DFT results

Compound; System; Method; Remark; IR intensity per cell from the dynamic dipole normal to the surface [km/mol]
β-Si3N4(0001) with 6.0 NH2 and 6.0 NH per nm²; "band of the Si-N stretch of NH2 bonded to Si (mixed with the motion of the slab's own bonds; the higher in wavenumber of 2 such; 3 modes per cell) at the reacting site after the step Ru(dmbd)(CO)3 → Ru(dmbd)(CO)2* + CO (dmbd = 2,3-dimethylbutadiene), 1.5 nm² cell"; rev-vdW-DF2; "not checked against measurements; the product may have lower forms"; 40
AlN(10-10), with one NH2 on each top Al and one H on each top N; "band of the wag of NH2 bonded to Al (the lower in wavenumber of 2 such; one mode per cell) at the reacting site after the step N-H* + HfCl4 → N-HfCl3* + HCl, 0.9 nm² cell"; rev-vdW-DF2; "not checked against measurements; the product may have lower forms; less sure, as it couples to atoms that were held"; 0.2